Computed values

As0.733Sb1.267Te3 in R-3m, randomly substituted solid solution; HSE06 hybrid DFT; gaps to the conduction edge at other points (near k = (0, 0.1, 1.18)): 0.53 eV; gaps to the conduction edge at other points (zone-boundary point k = (0.5, 0, 0.5)): 0.68 eV; gaps to the conduction edge at other points (near k = (0.13, 0.13, 0)): 0.68 eV; gaps to the conduction edge at other points (near k = (0.07, 0.07, 0)): 0.77 eV; gaps to the conduction edge at other points (near k = (0.23, 0, 0.8)): 0.82 eV; gaps to the conduction edge at other points (zone-boundary point k = (0, 0.5, 1)): 0.86 eV
Bi0.2As1.8Te3 in R-3m, randomly substituted solid solution; HSE06 hybrid DFT; gaps to the conduction edge at other points (Γ): 0.85 eV